Computed values

Calculations on Nb4MoSi3 (space group I4/mcm) with DFT (PBEsol) yield a V/N of 15.3 Å3/atom.